First-principles data

* M-phase (P21/c) HfO2 (-111) film with 2 layers of metal ions and vacuum on both sides, surface loading of 4 H2O for every 44 Å² of each face: r²SCAN+rVV10 (remark: not checked against measurements; some molecules are loosely bound and turn easily; sensitive to the arrangement of H; the k-mesh can miss a band edge) energy from the valence band maximum to the vacuum level (average of both surfaces) 5.48 eV, EA (average of both surfaces) 0.66 eV, calculated bandgap (counting any surface states) 4.8 eV
* H atom transfer from adsorbed CHCHNH to the Si-terminated NiSi2(111) surface, leaving CHCHN*: RPBE//rev-vdW-DF2 (remark: not checked against measurements) reaction energy at infinite separation of the adsorbed species 0.73 eV
* an extra Na atom in amorphous SiO2 of low density, charge +1, mean over cells: RPA on r²SCAN's orbitals (remark: not checked against measurements; the glass is a bond-switching model; from 1 of 2 cells) correction to the r2SCAN barrier for migrating 10 Å from the lowest-energy site 0.00 eV
* tetragonal (P42/nmc) Hf0.5Zr0.5O2 with La on 3.12% of the cation sites, Sc on 3.12% of the cation sites and compensating vacancies on 1.56% of the O sites, stress-free, one quasi-random Hf15Zr15LaScO63 cell: r²SCAN+rVV10 (remark: the tetragonal cell is distorted, and is tetragonal only on average) volumetric mass density 8.071 g cm⁻³, effective phonon frequency of the polar modes 233 cm⁻¹
* gas-phase reaction Si(CH3)2(N(CH3)2)2 + cyclo[NHSiH2NHSiH2] → Si(CH3)2(N(CH3)2)(cyclo[NSiH2NHSiH2]) + HN(CH3)2, second reactant: a molecular model of a silazane ring of two Si; surface modeled: silicon nitride: ωB97X-D3(BJ) (remark: a structure keeps a stray imaginary mode) entropy change of the reaction at 298 K and 1 bar 7.9 J/(mol K), ΣZPE(products) − ΣZPE(reactants) 3.3 kJ mol⁻¹
* ring-opening step C6(ring, ad) → C6(chain, ad) at the Ru(10-15) surface, chain-C6: a chain of bare carbon atoms, ring-C6: a ring of bare carbon atoms: RPBE//rev-vdW-DF2 energy barrier for the surface reaction from the adsorbed initial state 0.40 eV
* reaction of NbF5 with SiH4 to form Nb(SiH3)F4 and HF in the gas phase: r²SCAN-D4//ωB97X-D3(BJ) (remark: not checked against measurements; the saddle lies below the separated products) enthalpy barrier at 298 K with respect to the free reactants on the singlet potential energy surface 156.3 kJ mol⁻¹
* Pca2_1 ZrO2 (010) slab in vacuum (8 cation layers), polar axis [001], no adsorbates: r²SCAN+rVV10 (remark: not checked against measurements; the k-mesh can miss a band edge) depth of the bulk conduction band minimum below the mean vacuum level of the two faces 3.22 eV
* reaction cyclo[CH(SiCl3)CHCHCHCH]* → cyclo[CH(SiCl2)CHCHCHCH]* + Cl* on Si-terminated C49-TiSi2(021) (axes a < c < b): optB88-vdW//rev-vdW-DF2 (remark: not checked against measurements) reaction energy at infinite separation of the adsorbed species -0.69 eV
* tetragonal dimolybdenum nitride [I41/amd], neutral missing molybdenum atom (V_Mo), rich limits from the elemental reference phases or the onset of spontaneous vacancy formation, neglecting secondary compound phases: optB86b-vdW on r²SCAN geometries (remark: not checked against measurements; the host's order may not be its lowest; the perfect host can distort, which makes this less sure) formation energy under Mo-rich conditions 0.37 eV, formation energy under N-rich conditions 0.11 eV
* NiCl2* + Si* → NiCl* + SiCl* over the Ni-terminated δ-Ni2Si (100) surface (cell axes b < a < c): RPBE//rev-vdW-DF2 (remark: this method puts whole depositions too far uphill; the surface itself rearranges) reaction energy at infinite separation of the adsorbed species -0.15 eV
* BCl3 adsorbed on bare Mo(110), coverage 0.89 per nm², reacted: split into BCl (on Mo) and 2 × Cl (on Mo), 2 B-Cl bonds opened: vdW-DF2 (remark: the same calculation in r2SCAN+rVV10 missed its lab check; other products may be lower) energy of reactive adsorption from the gas phase, negative for exothermic adsorption -3.45 eV
* Si0.5Ge0.5(100)-(2×1), with one H on each dimer atom, after replacing 6.5 H per nm² by Cl, removal of one surface atom as GeCl(g), 1.23 nm² cell: RPBE//r²SCAN+rVV10 (remark: not checked against measurements; an upper bound; one random arrangement of the alloy) removal energy at the easiest site found, with any ligands taken from the surface 3.71 eV
* ordered inverse spinel zinc orthostannate [P4122], substitutional chlorine on the oxygen site (Cl_O), site 8d, coordination Zn ×3, Sn ×1, d_avg = 2.04 Å: DFT (r2SCAN) chlorine Bader net charge at a total defect charge of +1 -0.63 e
* +2 charge state of the peroxide created when holes self-trap in amorphous Ga2O3, average for sites at the top of the valence band, Fermi energy at the bottom of the conduction band, relative to the film without the defect: hybrid DFT (HSE06) (remark: a learned potential made the glass; not checked against measurements, and a related check on crystals missed) E^f (q = +2) 4.85 eV
* gaseous YH(NH2), name: amidohydridoyttrium: ωB97M-V//ωB97X-D3(BJ) (remark: not checked against measurements) adiabatic electron affinity EA_ad 0.76 eV
* a-InGaZnO (In:Ga:Zn = 10:1:1), Zn atom (bonded to 4 O; 2.20 Å from the defect) at an O vacancy holding two H (charge +2; as one H on metal and a hydroxyl; the missing O was bonded to 2 In, 1 Ga and 1 Zn; nearest metals In at 2.1 Å, Zn at 2.2 Å, In at 2.2 Å, Ga at 2.4 Å and Ga at 3.7 Å): LAK on r²SCAN geometries (remark: such values missed their lab check; a learned potential made the glass) ⁶⁷Zn NMR quadrupolar coupling parameter C_Q 33.1 MHz
* the gas-phase reaction Ti(NH2)2(NMe2)2 → Ti(NH2)2(NMe2) + NMe2: a collision-limit estimate on PBE0-D3(BJ) (remark: not checked against measurements) upper-bound log10 k(p→∞) at 200 °C, with k in s⁻¹ -13.5, upper-bound log10 k(p→∞) at 300 °C, with k in s⁻¹ -7.7, upper-bound log10 k(p→∞) at 400 °C, with k in s⁻¹ -3.7
* Al2O3 (amorphous), reaction Al-O + H2 → Al-H + H-O of one molecule with one Al-O bond, breaking one 1.83 Å bond picked so that both TS and product lie low in energy, where the target Al has 5 bonds to O and the outgoing O has 3 to Al, the breaking one meeting the others at 118° and 148°: transition-state theory on r²SCAN+rVV10 (remark: not checked against measurements; a learned potential made the glass; other bonds change too; no tunnelling or back reaction) log10(A/s⁻¹) at 25 °C (ZPE term included in A) 12.8, log10(A/s⁻¹) at 400 °C (ZPE term included in A) 12.6, log10(A/s⁻¹) at 900 °C (ZPE term included in A) 12.4
* a-InGaZnO (In:Ga:Zn = 2:1:3), O atom (bonded to 1 In, 1 Ga and 2 Zn; 3.46 Å from the defect) at an O vacancy holding one H (charge +1; as H on metal; the missing O was bonded to 1 In, 1 Ga and 2 Zn; nearest metals Ga at 1.8 Å, Zn at 2.0 Å, Zn at 2.4 Å, In at 2.6 Å and Zn at 3.5 Å): DFT (r2SCAN) (remark: not checked against measurements; a learned potential made the glass; without the cell's charged background, about 0.2 eV higher per unit of positive charge; with the core hole its sign may differ) O 1s binding energy shift in the initial-state approximation, relative to the O mean in the pristine film 0.39 eV, initial-state O 1s core-level binding energy shift relative to the same atom in the defect-free structure 0.19 eV
* third transition state in the aqueous cleavage of the Si-N bond of Si(NH2)3-N(CH3)SiH3 (a cluster model of SiCN) by water, 3 further explicit waters, in pure water, associative path; at this point: H transfer: ωB97M-V/SMD//B3LYP-D4 Wiberg index of the scissile Si–N bond to the leaving group 0.46, charge of the central Si in Knizia's intrinsic atomic orbital scheme 1.70 e, IAO partial charge of the leaving nitrogen atom -0.80 e
* (101) surface of α-cristobalite SiO2 with 4.9 Q³ silanols/nm², band of the O-H stretch of weakly hydrogen-bonded OH bonded to Si (3 modes per cell) at the reacting site before the step O-H* + Si(nPr)(OMe)3 → O-Si(nPr)(OMe)2* + MeOH, 1.6 nm² surface cell: r²SCAN+rVV10 (remark: such values missed their lab check in r2SCAN+rVV10; rough for a hydrogen-bonded group) ν_anh (Morse estimate) 3499 cm⁻¹
* pristine TiN(100), RuO4 adsorbed on a full inhibitor layer of 1,3-dimethylimidazol-2-ylidene (bound by IMe → C5H7N2* + ½ H2; 3.4 per nm²), less one molecule per cell,, surface cell area 1.78 nm²: transition-state theory on r²SCAN+rVV10 (remark: not checked against measurements; its electronic state is in doubt; with estimated vibrations) Arrhenius activation energy of molecular desorption at 250 °C 7.38 eV, log₁₀ of the Arrhenius prefactor for desorption of the intact molecule, in s⁻¹, at 250 °C 17.8, log10 k_des (k_des in s⁻¹) for desorption of the intact molecule at 150 °C -70.1, log10 k_des (k_des in s⁻¹) for desorption of the intact molecule at 250 °C -53.3, log10 k_des (k_des in s⁻¹) for desorption of the intact molecule at 350 °C -41.9
* 4H-silicon carbide, substitutional yttrium on the silicon site (Y_Si), lowest formation energy configuration for each q: DD-r²SCAN (remark: not checked against measurements) relaxation volume for q = -1, E_F at the VBM 15.0 Å^3, relaxation volume ΔV_rel of the -1 charge state, Fermi energy at the conduction band edge 14.6 Å^3, change in formation energy per unit tensile biaxial strain in the (001) plane for charge state -1 with the Fermi level at the valence band maximum -424 meV/%, linear coefficient of E_f(ε) for uniaxial stress in the [100] direction, ε > 0 in tension, charge state -1, ε_F at the VBM -169 meV/%